{"formula": "EuRhH5", "sg": "P212121", "xc": "r2SCAN", "ΔE_f [eV/atom]": -0.51}
{"formula": "K₃MnH₆", "sg": "Fm3̄m, no. 225", "xc": "r2SCAN", "ΔE_f [eV/atom]": -0.23}
{"formula": "NbFeIr", "sg": "Imma, no. 74", "xc": "r2SCAN", "ΔE_f [eV/atom]": -0.33}
{"formula": "CaLa₂Y₆", "sg": "P1̄, no. 2", "xc": "r2SCAN", "ΔE_f [eV/atom]": 0.04}
{"formula": "CsLiTl₂Br₈", "sg": "R32, no. 155", "xc": "r2SCAN+rVV10", "ΔE_f [eV/atom]": -1.00}
{"formula": "TiIrP", "sg": "Pnma", "xc": "r2SCAN", "ΔE_f [eV/atom]": -1.13}
{"formula": "TaW₅", "sg": "Cmmm, no. 65", "xc": "r2SCAN", "ΔE_f [eV/atom]": -0.07}
{"formula": "Rb₂TeF₇", "sg": "C2/c, no. 15", "xc": "r2SCAN", "ΔE_f [eV/atom]": -2.50}
{"formula": "Mg₃PdZn₂", "sg": "Cmmm, no. 65", "xc": "r2SCAN", "ΔE_f [eV/atom]": -0.32}
{"formula": "TiOF₂", "sg": "C222₁, no. 20", "xc": "r2SCAN", "ΔE_f [eV/atom]": -3.54}
{"formula": "Ba₄AuGa", "sg": "P4/mmm, no. 123", "xc": "r2SCAN+rVV10", "ΔE_f [eV/atom]": -0.42}
{"formula": "FeSO₄·2H₂O", "sg": "Pccn, no. 56", "xc": "r2SCAN+U", "ΔE_f [eV/atom]": -1.37}
{"formula": "Ca9Fe2N8", "sg": "C2/m", "xc": "r2SCAN", "ΔE_f [eV/atom]": -0.88}
{"formula": "Y2Te", "sg": "Pnma", "xc": "r2SCAN+rVV10", "ΔE_f [eV/atom]": -1.07}
{"formula": "BaRh2B2N", "sg": "I4/mmm", "xc": "r2SCAN", "ΔE_f [eV/atom]": -0.76}
{"formula": "MgZnGa₂", "sg": "P4/mmm, no. 123", "xc": "r2SCAN", "ΔE_f [eV/atom]": -0.04}
{"formula": "GaBi₃", "sg": "Pm3̄m, no. 221", "xc": "r2SCAN+rVV10", "ΔE_f [eV/atom]": 0.22}
{"formula": "NaIn₄I₅", "sg": "I4/m, no. 87", "xc": "r2SCAN+rVV10", "ΔE_f [eV/atom]": -0.66}
{"formula": "KTlNpCl₆", "sg": "P3̄1c, no. 163", "xc": "r2SCAN+U", "ΔE_f [eV/atom]": -1.96}
{"formula": "Y₄GaS₂", "sg": "Cmcm, no. 63", "xc": "r2SCAN", "ΔE_f [eV/atom]": -1.55}
{"formula": "La4GeP2Se", "sg": "P2/m", "xc": "r2SCAN+rVV10", "ΔE_f [eV/atom]": -1.75}
{"formula": "MgCdO₂", "sg": "Pmmn, no. 59", "xc": "r2SCAN", "ΔE_f [eV/atom]": -2.05}
{"formula": "RuZn₇", "sg": "Fm3̄m, no. 225", "xc": "r2SCAN", "ΔE_f [eV/atom]": -0.09}
{"formula": "AuSnTe", "sg": "Pmn2₁, no. 31", "xc": "r2SCAN+rVV10", "ΔE_f [eV/atom]": -0.17}